Computed values

α-CuGaO2, (11-20) face, on: cation; DFT (r2SCAN); energy of adsorption of H2O at a metal or metalloid ion site -1.05 eV; energy of adsorption of NH3 at a metal or metalloid ion site -1.26 eV; E_ads(H2O) − E_ads(NH3) on a metal or metalloid ion 0.21 eV
Ba3Cu2O5 (barium copper oxide) (Immm), (001) face; DFT (r2SCAN); energy of adsorption of H2O at a metal or metalloid ion site -1.09 eV; energy of adsorption of CO at a metal or metalloid ion site -0.30 eV; E_ads(CO) − E_ads(H2O) on a metal or metalloid ion 0.79 eV
PtTi9O20 (I-4), (211) surface, on: cation; DFT (r2SCAN); energy of adsorption of H2O at a metal or metalloid ion site -1.54 eV; energy of adsorption of NH3 at a metal or metalloid ion site -2.34 eV; E_ads(H2O) − E_ads(NH3) on a metal or metalloid ion 0.81 eV
HfV2O7 (Pa-3), (100) surface, on: cation; DFT (r2SCAN); energy of adsorption of H2O at a metal or metalloid ion site -1.08 eV; energy of adsorption of NH3 at a metal or metalloid ion site -1.42 eV; E_ads(H2O) − E_ads(NH3) on a metal or metalloid ion 0.34 eV
Hf2V2WO12 (Pbcn), (010) surface, on: cation; DFT (r2SCAN); energy of adsorption of H2O at a metal or metalloid ion site -1.18 eV; energy of adsorption of NH3 at a metal or metalloid ion site -1.53 eV; E_ads(H2O) − E_ads(NH3) on a metal or metalloid ion 0.35 eV
orthorhombic ErP5O14, (001) face; DFT (r2SCAN); energy of adsorption of H2O at a metal or metalloid ion site -1.24 eV; energy of adsorption of NH3 at a metal or metalloid ion site -1.48 eV; E_ads(H2O) − E_ads(NH3) on a metal or metalloid ion 0.23 eV
CaCrO4 (I41/amd), (100) surface, on: cation; r²SCAN+U; energy of adsorption of H2O at a metal or metalloid ion site -0.68 eV; energy of adsorption of NH3 at a metal or metalloid ion site -0.75 eV; E_ads(H2O) − E_ads(NH3) on a metal or metalloid ion 0.07 eV
CoAlO3 (Pna21), (100) surface; DFT (r2SCAN) (remark: with the H2O split); energy of adsorption of H2O at a metal or metalloid ion site -3.40 eV
Ag1 Au1 Mo2 O12 V2 (P2/c), (10-1) face, on: cation; r²SCAN+U; energy of adsorption of H2O at a metal or metalloid ion site -0.91 eV; energy of adsorption of NH3 at a metal or metalloid ion site -1.08 eV; E_ads(H2O) − E_ads(NH3) on a metal or metalloid ion 0.17 eV
CuMnO2 (copper manganese oxide) (C2/m), (100) face, on: cation; r²SCAN+U; energy of adsorption of H2O at a metal or metalloid ion site -0.43 eV; energy of adsorption of NH3 at a metal or metalloid ion site -0.53 eV; E_ads(H2O) − E_ads(NH3) on a metal or metalloid ion 0.10 eV
GaVO4 (gallium vanadium oxide) (Cmcm), (110) face, on: cation; r²SCAN+U+rVV10 (remark: with the H2O split); energy of adsorption of H2O at a metal or metalloid ion site -2.68 eV
Cu1 La1 Ni2 O12 Sr2 Te2 (P21), (001) face, on: cation; r²SCAN+U; energy of adsorption of H2O at a metal or metalloid ion site -1.33 eV
WO3 (I-42d), (001) surface, on: cation; DFT (r2SCAN); energy of adsorption of H2O at a metal or metalloid ion site -1.49 eV; E_ads(H2O) − E_ads(NH3) on a metal or metalloid ion 0.36 eV
HfSiO4 (I41/amd), (100) surface, on: cation; DFT (r2SCAN); energy of adsorption of H2O at a metal or metalloid ion site -1.11 eV; energy of adsorption of NH3 at a metal or metalloid ion site -1.28 eV; E_ads(H2O) − E_ads(NH3) on a metal or metalloid ion 0.17 eV
Rb2Cr4O13 (rubidium chromium oxide) (P21/c), (101) face; DFT (r2SCAN); energy of adsorption of H2O at a metal or metalloid ion site -0.59 eV; energy of adsorption of CO at a metal or metalloid ion site -0.18 eV; E_ads(CO) − E_ads(H2O) on a metal or metalloid ion 0.41 eV
Ge1 Mn2 O6 (Pbcn), (210) face; DFT (r2SCAN); energy of adsorption of H2O at a metal or metalloid ion site -1.59 eV; energy of adsorption of NH3 at a metal or metalloid ion site -1.92 eV; E_ads(H2O) − E_ads(NH3) on a metal or metalloid ion 0.33 eV
V2Mo3O12 (vanadium molybdenum oxide) (C2/c), (111) face, on: cation; r²SCAN+U; energy of adsorption of H2O at a metal or metalloid ion site -1.15 eV; energy of adsorption of NH3 at a metal or metalloid ion site -1.52 eV; E_ads(H2O) − E_ads(NH3) on a metal or metalloid ion 0.37 eV
Ti2O3 (Immm), (130) surface, on: cation; r²SCAN+U (remark: with the H2O split); energy of adsorption of H2O at a metal or metalloid ion site -0.96 eV; E_ads(CO) − E_ads(H2O) on a metal or metalloid ion 0.04 eV
gamma-MnO2 (C2/m), (20-1) face, on: cation; r²SCAN+U (remark: with the H2O split); energy of adsorption of H2O at a metal or metalloid ion site -1.70 eV; E_ads(H2O) − E_ads(NH3) on a metal or metalloid ion 0.03 eV
ordered Hf0.5Ti0.5O2 (Pca21), (010) face, on: cation; DFT (r2SCAN); energy of adsorption of H2O at a metal or metalloid ion site -1.34 eV; energy of adsorption of NH3 at a metal or metalloid ion site -1.46 eV; E_ads(H2O) − E_ads(NH3) on a metal or metalloid ion 0.12 eV
C-type Lu2Si2O7, (110) face, on: cation; DFT (r2SCAN); energy of adsorption of H2O at a metal or metalloid ion site -1.25 eV; energy of adsorption of NH3 at a metal or metalloid ion site -1.20 eV; E_ads(H2O) − E_ads(NH3) on a metal or metalloid ion -0.05 eV
Ga3RhO6 (gallium rhodium oxide) (P21/c), (100) face; DFT (r2SCAN); energy of adsorption of H2O at a metal or metalloid ion site -1.26 eV; energy of adsorption of NH3 at a metal or metalloid ion site -1.79 eV; E_ads(H2O) − E_ads(NH3) on a metal or metalloid ion 0.53 eV
VO2 (C2/m), (110) surface, on: cation; r²SCAN+U; energy of adsorption of H2O at a metal or metalloid ion site -0.86 eV; energy of adsorption of NH3 at a metal or metalloid ion site -1.08 eV; E_ads(H2O) − E_ads(NH3) on a metal or metalloid ion 0.22 eV
NiTi11O24 (C2/m), (001) surface; DFT (r2SCAN); energy of adsorption of H2O at a metal or metalloid ion site -0.94 eV; energy of adsorption of NH3 at a metal or metalloid ion site -1.12 eV; E_ads(H2O) − E_ads(NH3) on a metal or metalloid ion 0.18 eV